{"compound": "AlCuNi", "space_group": "P3m1", "method": "SevenNet-0 (machine-learned potential)", "minimum optical phonon frequency ω_min at the Γ point (imaginary modes negative) [1/cm]": 73.75}
{"compound": "Al2AsSb", "space_group": "R3m", "method": "DFT-PBE", "minimum optical phonon frequency ω_min at the Γ point (imaginary modes negative) [1/cm]": 60.08}
{"compound": "L12 PdCu3", "space_group": "Pm-3m", "system": "-1% biaxial strain in the (111) plane", "method": "PET-OMAD-S (machine-learned potential)", "minimum optical phonon frequency ω_min at the Γ point (imaginary modes negative) [1/cm]": 147.0}
{"compound": "GaInS3", "space_group": "R3c", "system": "under biaxial strain of +3% in the (0001) plane, other dimensions fixed", "method": "DFT (r2SCAN)", "minimum optical phonon frequency ω_min at the Γ point (imaginary modes negative) [1/cm]": 45.37}
{"compound": "Al2As3Ga4P3", "space_group": "P3m1", "method": "DFT-PBE", "minimum optical phonon frequency ω_min at the Γ point (imaginary modes negative) [1/cm]": 41.15}
{"compound": "B4SbAs2P", "space_group": "P-42m", "method": "PET-OMat-S (machine-learned potential)", "minimum optical phonon frequency ω_min at the Γ point (imaginary modes negative) [1/cm]": 160.7}
{"compound": "NbRu2Ta", "space_group": "P4/mmm", "method": "DFT-PBE", "minimum optical phonon frequency ω_min at the Γ point (imaginary modes negative) [1/cm]": 105.2}
{"compound": "BePb4SSe4", "space_group": "I4mm", "method": "PET-MAD-S 1.6 (machine-learned potential)", "minimum optical phonon frequency ω_min at the Γ point (imaginary modes negative) [1/cm]": -337.4}